Relaxed structures from a DFT study of Ir(cyclo[CCHCHCHCH])(CO)2 adsorbed on Ir(100)

They can include metastable forms and reference structures, such as a clean host or a free molecule. Learned potentials proposed many of the starting structures, and made any amorphous part.

A slab (C7H4Ir126O2), relaxed in rev-vdW-DF2 with the first 75 atoms held:
139
Lattice="13.643 0 0 0 13.643 0 0 0 25" pbc="T T F"
Ir 0 0 6
Ir 2.729 0 6
Ir 5.457 0 6
Ir 8.186 0 6
Ir 10.914 0 6
Ir 0 2.729 6
Ir 2.729 2.729 6
Ir 5.457 2.729 6
Ir 8.186 2.729 6
Ir 10.914 2.729 6
Ir 0 5.457 6
Ir 2.729 5.457 6
Ir 5.457 5.457 6
Ir 8.186 5.457 6
Ir 10.914 5.457 6
Ir 0 8.186 6
Ir 2.729 8.186 6
Ir 5.457 8.186 6
Ir 8.186 8.186 6
Ir 10.914 8.186 6
Ir 0 10.914 6
Ir 2.729 10.914 6
Ir 5.457 10.914 6
Ir 8.186 10.914 6
Ir 10.914 10.914 6
Ir 1.364 1.364 7.929
Ir 4.093 1.364 7.929
Ir 6.822 1.364 7.929
Ir 9.55 1.364 7.929
Ir 12.279 1.364 7.929
Ir 1.364 4.093 7.929
Ir 4.093 4.093 7.929
Ir 6.822 4.093 7.929
Ir 9.55 4.093 7.929
Ir 12.279 4.093 7.929
Ir 1.364 6.822 7.929
Ir 4.093 6.822 7.929
Ir 6.822 6.822 7.929
Ir 9.55 6.822 7.929
Ir 12.279 6.822 7.929
Ir 1.364 9.55 7.929
Ir 4.093 9.55 7.929
Ir 6.822 9.55 7.929
Ir 9.55 9.55 7.929
Ir 12.279 9.55 7.929
Ir 1.364 12.279 7.929
Ir 4.093 12.279 7.929
Ir 6.822 12.279 7.929
Ir 9.55 12.279 7.929
Ir 12.279 12.279 7.929
Ir 0 0 9.859
Ir 2.729 0 9.859
Ir 5.457 0 9.859
Ir 8.186 0 9.859
Ir 10.914 0 9.859
Ir 0 2.729 9.859
Ir 2.729 2.729 9.859
Ir 5.457 2.729 9.859
Ir 8.186 2.729 9.859
Ir 10.914 2.729 9.859
Ir 0 5.457 9.859
Ir 2.729 5.457 9.859
Ir 5.457 5.457 9.859
Ir 8.186 5.457 9.859
Ir 10.914 5.457 9.859
Ir 0 8.186 9.859
Ir 2.729 8.186 9.859
Ir 5.457 8.186 9.859
Ir 8.186 8.186 9.859
Ir 10.914 8.186 9.859
Ir 0 10.914 9.859
Ir 2.729 10.914 9.859
Ir 5.457 10.914 9.859
Ir 8.186 10.914 9.859
Ir 10.914 10.914 9.859
Ir 1.371 1.364 11.812
Ir 4.11 1.382 11.839
Ir 6.816 1.366 11.829
Ir 9.555 1.354 11.802
Ir 12.286 1.362 11.803
Ir 1.361 4.086 11.809
Ir 4.095 4.097 11.819
Ir 6.801 4.071 11.806
Ir 9.564 4.073 11.804
Ir 12.271 4.107 11.827
Ir 1.361 6.824 11.8
Ir 4.093 6.819 11.807
Ir 6.8 6.83 11.79
Ir 9.57 6.829 11.777
Ir 12.27 6.831 11.841
Ir 9.555 9.543 11.83
Ir 12.272 9.543 11.83
Ir 1.362 9.555 11.805
Ir 4.089 9.552 11.805
Ir 6.824 9.551 11.821
Ir 1.364 12.28 11.807
Ir 4.091 12.28 11.809
Ir 6.819 12.274 11.809
Ir 9.551 12.272 11.804
Ir 12.281 12.274 11.808
Ir 8.216 5.467 13.548
Ir 0 -0.001 13.629
Ir 2.716 2.732 13.637
Ir 10.922 2.691 13.623
Ir 13.64 2.725 13.631
Ir 0.031 5.459 13.631
Ir 2.719 5.463 13.627
Ir 0.022 8.19 13.637
Ir 2.721 8.189 13.628
Ir 5.436 8.19 13.624
Ir 0.001 10.914 13.63
Ir 2.728 10.915 13.629
Ir 5.457 10.907 13.628
Ir 8.186 10.93 13.635
Ir 10.913 10.929 13.636
Ir 2.726 13.64 13.629
Ir 5.457 13.612 13.633
Ir 8.191 13.635 13.626
Ir 10.918 13.636 13.626
Ir 8.205 2.722 13.65
Ir 10.947 5.41 13.744
Ir 5.406 5.503 13.663
Ir 8.176 8.153 13.665
Ir 10.889 8.186 13.717
Ir 5.453 2.682 13.81
Ir 6.875 4.387 15.544
C 8.538 5.743 15.568
C 8.584 7.258 15.618
C 10.03 7.66 15.704
C 5.844 2.588 15.787
C 9.943 5.289 15.753
C 10.816 6.425 15.823
H 10.19 4.304 16.15
H 11.818 6.408 16.25
H 7.855 7.778 16.254
H 10.294 8.533 16.309
O 5.646 1.872 16.703
C 6.022 5.165 17.005
O 5.481 5.698 17.874

A slab (C7H4Ir126O2), relaxed in rev-vdW-DF2 with the first 75 atoms held:
139
Lattice="13.643 0 0 0 13.643 0 0 0 25" pbc="T T F"
Ir 0 0 6
Ir 2.729 0 6
Ir 5.457 0 6
Ir 8.186 0 6
Ir 10.914 0 6
Ir 0 2.729 6
Ir 2.729 2.729 6
Ir 5.457 2.729 6
Ir 8.186 2.729 6
Ir 10.914 2.729 6
Ir 0 5.457 6
Ir 2.729 5.457 6
Ir 5.457 5.457 6
Ir 8.186 5.457 6
Ir 10.914 5.457 6
Ir 0 8.186 6
Ir 2.729 8.186 6
Ir 5.457 8.186 6
Ir 8.186 8.186 6
Ir 10.914 8.186 6
Ir 0 10.914 6
Ir 2.729 10.914 6
Ir 5.457 10.914 6
Ir 8.186 10.914 6
Ir 10.914 10.914 6
Ir 1.364 1.364 7.929
Ir 4.093 1.364 7.929
Ir 6.822 1.364 7.929
Ir 9.55 1.364 7.929
Ir 12.279 1.364 7.929
Ir 1.364 4.093 7.929
Ir 4.093 4.093 7.929
Ir 6.822 4.093 7.929
Ir 9.55 4.093 7.929
Ir 12.279 4.093 7.929
Ir 1.364 6.822 7.929
Ir 4.093 6.822 7.929
Ir 6.822 6.822 7.929
Ir 9.55 6.822 7.929
Ir 12.279 6.822 7.929
Ir 1.364 9.55 7.929
Ir 4.093 9.55 7.929
Ir 6.822 9.55 7.929
Ir 9.55 9.55 7.929
Ir 12.279 9.55 7.929
Ir 1.364 12.279 7.929
Ir 4.093 12.279 7.929
Ir 6.822 12.279 7.929
Ir 9.55 12.279 7.929
Ir 12.279 12.279 7.929
Ir 0 0 9.859
Ir 2.729 0 9.859
Ir 5.457 0 9.859
Ir 8.186 0 9.859
Ir 10.914 0 9.859
Ir 0 2.729 9.859
Ir 2.729 2.729 9.859
Ir 5.457 2.729 9.859
Ir 8.186 2.729 9.859
Ir 10.914 2.729 9.859
Ir 0 5.457 9.859
Ir 2.729 5.457 9.859
Ir 5.457 5.457 9.859
Ir 8.186 5.457 9.859
Ir 10.914 5.457 9.859
Ir 0 8.186 9.859
Ir 2.729 8.186 9.859
Ir 5.457 8.186 9.859
Ir 8.186 8.186 9.859
Ir 10.914 8.186 9.859
Ir 0 10.914 9.859
Ir 2.729 10.914 9.859
Ir 5.457 10.914 9.859
Ir 8.186 10.914 9.859
Ir 10.914 10.914 9.859
Ir 1.367 1.363 11.805
Ir 4.102 1.355 11.841
Ir 6.804 1.355 11.782
Ir 9.575 1.36 11.802
Ir 12.291 1.353 11.797
Ir 1.363 4.096 11.809
Ir 4.098 4.081 11.827
Ir 6.814 4.114 11.808
Ir 9.564 4.108 11.792
Ir 12.266 4.099 11.831
Ir 1.361 6.822 11.811
Ir 4.089 6.823 11.807
Ir 6.814 6.833 11.8
Ir 9.557 6.81 11.832
Ir 12.281 6.823 11.821
Ir 1.365 9.549 11.81
Ir 9.554 9.549 11.81
Ir 12.28 9.546 11.812
Ir 4.091 9.555 11.809
Ir 6.824 9.553 11.808
Ir 1.367 12.273 11.805
Ir 4.102 12.288 11.832
Ir 6.818 12.288 11.83
Ir 9.55 12.276 11.823
Ir 12.279 12.276 11.81
Ir 0.001 2.723 13.625
Ir 2.698 2.728 13.632
Ir 8.157 2.708 13.558
Ir 0.006 5.458 13.635
Ir 2.726 5.46 13.631
Ir 5.452 5.494 13.624
Ir 0.002 8.187 13.632
Ir 2.729 8.186 13.629
Ir 5.454 8.194 13.628
Ir 8.184 8.19 13.629
Ir 10.917 8.191 13.636
Ir 0.001 10.913 13.63
Ir 2.728 10.915 13.631
Ir 5.462 10.898 13.636
Ir 8.188 10.897 13.635
Ir 10.917 10.911 13.632
Ir 0.006 13.639 13.629
Ir 2.706 13.64 13.637
Ir 10.938 13.639 13.627
Ir 8.203 0.021 13.67
Ir 10.943 2.716 13.662
Ir 5.431 2.781 13.728
Ir 10.902 5.441 13.69
Ir 8.183 5.479 13.666
Ir 5.475 13.634 13.722
C 7.826 0.924 15.627
C 7.797 2.437 15.57
Ir 9.399 3.888 15.566
C 6.406 0.456 15.715
C 6.371 2.827 15.738
C 5.558 1.642 15.807
H 4.548 1.615 16.214
H 6.075 3.782 16.176
H 8.588 0.441 16.251
H 6.171 13.201 16.292
C 10.653 3.066 16.704
C 8.712 5.2 16.732
O 11.413 2.588 17.43
O 8.323 6.003 17.465

A slab (C7H4Ir126O2), relaxed in rev-vdW-DF2 with the first 75 atoms held:
139
Lattice="13.643 0 0 0 13.643 0 0 0 25" pbc="T T F"
Ir 0 0 6
Ir 2.729 0 6
Ir 5.457 0 6
Ir 8.186 0 6
Ir 10.914 0 6
Ir 0 2.729 6
Ir 2.729 2.729 6
Ir 5.457 2.729 6
Ir 8.186 2.729 6
Ir 10.914 2.729 6
Ir 0 5.457 6
Ir 2.729 5.457 6
Ir 5.457 5.457 6
Ir 8.186 5.457 6
Ir 10.914 5.457 6
Ir 0 8.186 6
Ir 2.729 8.186 6
Ir 5.457 8.186 6
Ir 8.186 8.186 6
Ir 10.914 8.186 6
Ir 0 10.914 6
Ir 2.729 10.914 6
Ir 5.457 10.914 6
Ir 8.186 10.914 6
Ir 10.914 10.914 6
Ir 1.364 1.364 7.929
Ir 4.093 1.364 7.929
Ir 6.822 1.364 7.929
Ir 9.55 1.364 7.929
Ir 12.279 1.364 7.929
Ir 1.364 4.093 7.929
Ir 4.093 4.093 7.929
Ir 6.822 4.093 7.929
Ir 9.55 4.093 7.929
Ir 12.279 4.093 7.929
Ir 1.364 6.822 7.929
Ir 4.093 6.822 7.929
Ir 6.822 6.822 7.929
Ir 9.55 6.822 7.929
Ir 12.279 6.822 7.929
Ir 1.364 9.55 7.929
Ir 4.093 9.55 7.929
Ir 6.822 9.55 7.929
Ir 9.55 9.55 7.929
Ir 12.279 9.55 7.929
Ir 1.364 12.279 7.929
Ir 4.093 12.279 7.929
Ir 6.822 12.279 7.929
Ir 9.55 12.279 7.929
Ir 12.279 12.279 7.929
Ir 0 0 9.859
Ir 2.729 0 9.859
Ir 5.457 0 9.859
Ir 8.186 0 9.859
Ir 10.914 0 9.859
Ir 0 2.729 9.859
Ir 2.729 2.729 9.859
Ir 5.457 2.729 9.859
Ir 8.186 2.729 9.859
Ir 10.914 2.729 9.859
Ir 0 5.457 9.859
Ir 2.729 5.457 9.859
Ir 5.457 5.457 9.859
Ir 8.186 5.457 9.859
Ir 10.914 5.457 9.859
Ir 0 8.186 9.859
Ir 2.729 8.186 9.859
Ir 5.457 8.186 9.859
Ir 8.186 8.186 9.859
Ir 10.914 8.186 9.859
Ir 0 10.914 9.859
Ir 2.729 10.914 9.859
Ir 5.457 10.914 9.859
Ir 8.186 10.914 9.859
Ir 10.914 10.914 9.859
Ir 1.364 1.361 11.803
Ir 4.087 1.364 11.811
Ir 6.824 1.358 11.807
Ir 9.558 1.357 11.809
Ir 12.281 1.358 11.803
Ir 1.363 4.093 11.802
Ir 4.09 4.095 11.822
Ir 6.822 4.1 11.824
Ir 9.552 4.088 11.821
Ir 12.28 4.091 11.803
Ir 1.364 6.823 11.807
Ir 9.537 6.809 11.83
Ir 12.277 6.82 11.805
Ir 4.086 9.55 11.801
Ir 6.822 9.545 11.813
Ir 9.55 9.545 11.802
Ir 1.357 9.552 11.804
Ir 12.278 9.552 11.804
Ir 1.359 12.279 11.804
Ir 4.085 12.28 11.8
Ir 6.819 12.275 11.8
Ir 9.556 12.273 11.799
Ir 12.279 12.275 11.809
Ir 4.113 6.817 11.851
Ir 6.819 6.814 11.856
Ir 0 -0.001 13.627
Ir 2.725 0 13.628
Ir 0.001 2.726 13.624
Ir 2.707 2.724 13.628
Ir 10.941 2.719 13.626
Ir 0.001 5.455 13.626
Ir 2.706 5.45 13.63
Ir 10.941 5.45 13.628
Ir 2.692 8.194 13.622
Ir 10.921 8.189 13.624
Ir 13.632 8.184 13.624
Ir 2.717 10.923 13.624
Ir 5.448 10.945 13.614
Ir 8.195 10.918 13.622
Ir 10.915 10.913 13.629
Ir 13.64 10.914 13.627
Ir 5.455 13.628 13.617
Ir 8.189 13.614 13.617
Ir 10.917 13.639 13.628
Ir 5.46 2.688 13.662
Ir 8.195 2.674 13.661
Ir 8.239 8.24 13.657
Ir 5.445 5.433 13.751
Ir 8.229 5.436 13.752
Ir 5.362 8.301 13.777
Ir 6.864 7.114 15.582
C 6.086 2.924 15.692
C 7.584 2.87 15.702
C 5.7 4.354 15.734
C 8.069 4.26 15.772
C 6.928 5.144 15.808
C 5.23 8.353 15.785
H 9.041 4.521 16.191
H 4.78 4.664 16.233
H 8.085 2.085 16.277
H 5.531 2.199 16.296
O 4.589 8.788 16.673
C 7.871 7.624 17.055
O 8.512 7.961 17.958

A slab (C7H4Ir126O2), relaxed in rev-vdW-DF2 with the first 75 atoms held:
139
Lattice="13.643 0 0 0 13.643 0 0 0 25" pbc="T T F"
Ir 0 0 6
Ir 2.729 0 6
Ir 5.457 0 6
Ir 8.186 0 6
Ir 10.914 0 6
Ir 0 2.729 6
Ir 2.729 2.729 6
Ir 5.457 2.729 6
Ir 8.186 2.729 6
Ir 10.914 2.729 6
Ir 0 5.457 6
Ir 2.729 5.457 6
Ir 5.457 5.457 6
Ir 8.186 5.457 6
Ir 10.914 5.457 6
Ir 0 8.186 6
Ir 2.729 8.186 6
Ir 5.457 8.186 6
Ir 8.186 8.186 6
Ir 10.914 8.186 6
Ir 0 10.914 6
Ir 2.729 10.914 6
Ir 5.457 10.914 6
Ir 8.186 10.914 6
Ir 10.914 10.914 6
Ir 1.364 1.364 7.929
Ir 4.093 1.364 7.929
Ir 6.822 1.364 7.929
Ir 9.55 1.364 7.929
Ir 12.279 1.364 7.929
Ir 1.364 4.093 7.929
Ir 4.093 4.093 7.929
Ir 6.822 4.093 7.929
Ir 9.55 4.093 7.929
Ir 12.279 4.093 7.929
Ir 1.364 6.822 7.929
Ir 4.093 6.822 7.929
Ir 6.822 6.822 7.929
Ir 9.55 6.822 7.929
Ir 12.279 6.822 7.929
Ir 1.364 9.55 7.929
Ir 4.093 9.55 7.929
Ir 6.822 9.55 7.929
Ir 9.55 9.55 7.929
Ir 12.279 9.55 7.929
Ir 1.364 12.279 7.929
Ir 4.093 12.279 7.929
Ir 6.822 12.279 7.929
Ir 9.55 12.279 7.929
Ir 12.279 12.279 7.929
Ir 0 0 9.859
Ir 2.729 0 9.859
Ir 5.457 0 9.859
Ir 8.186 0 9.859
Ir 10.914 0 9.859
Ir 0 2.729 9.859
Ir 2.729 2.729 9.859
Ir 5.457 2.729 9.859
Ir 8.186 2.729 9.859
Ir 10.914 2.729 9.859
Ir 0 5.457 9.859
Ir 2.729 5.457 9.859
Ir 5.457 5.457 9.859
Ir 8.186 5.457 9.859
Ir 10.914 5.457 9.859
Ir 0 8.186 9.859
Ir 2.729 8.186 9.859
Ir 5.457 8.186 9.859
Ir 8.186 8.186 9.859
Ir 10.914 8.186 9.859
Ir 0 10.914 9.859
Ir 2.729 10.914 9.859
Ir 5.457 10.914 9.859
Ir 8.186 10.914 9.859
Ir 10.914 10.914 9.859
Ir 4.075 1.347 11.838
Ir 1.36 1.363 11.819
Ir 6.82 1.366 11.809
Ir 9.549 1.368 11.805
Ir 12.281 1.364 11.808
Ir 1.371 4.096 11.809
Ir 4.093 4.086 11.812
Ir 6.821 4.093 11.807
Ir 9.545 4.095 11.805
Ir 12.276 4.097 11.8
Ir 1.35 6.829 11.827
Ir 4.095 6.814 11.803
Ir 6.826 6.82 11.808
Ir 9.557 6.828 11.83
Ir 12.269 6.83 11.841
Ir 1.384 9.536 11.804
Ir 4.103 9.545 11.802
Ir 6.828 9.549 11.804
Ir 9.557 9.545 11.83
Ir 12.271 9.53 11.777
Ir 1.387 12.3 11.806
Ir 4.091 12.284 11.829
Ir 6.827 12.282 11.809
Ir 9.55 12.276 11.821
Ir 12.271 12.301 11.79
Ir 13.633 10.884 13.548
Ir 5.489 0.001 13.633
Ir 8.194 0.001 13.628
Ir 10.91 0.022 13.624
Ir 2.725 2.741 13.637
Ir 5.46 2.731 13.629
Ir 8.185 2.73 13.629
Ir 10.911 2.736 13.628
Ir 13.637 2.738 13.627
Ir 10.911 5.435 13.637
Ir 13.641 5.426 13.631
Ir 2.732 5.46 13.631
Ir 5.458 5.457 13.629
Ir 8.186 5.457 13.631
Ir 2.767 8.178 13.623
Ir 5.465 8.182 13.626
Ir 8.171 8.187 13.636
Ir 2.735 10.895 13.65
Ir 5.465 10.91 13.626
Ir 8.171 10.914 13.635
Ir 13.598 0.052 13.664
Ir 0.048 8.153 13.745
Ir 10.915 8.211 13.717
Ir 10.947 10.924 13.665
Ir 2.775 0.004 13.811
Ir 1.07 12.225 15.545
C 11.843 10.512 15.618
C 13.357 10.562 15.568
C 11.444 9.066 15.704
C 12.681 8.283 15.825
C 0.172 9.159 15.754
C 2.875 13.248 15.785
H 1.158 8.913 16.149
H 12.7 7.282 16.252
H 10.572 8.801 16.311
H 11.323 11.241 16.254
O 3.595 13.438 16.7
C 0.299 13.077 17.009
O 13.415 13.618 17.884
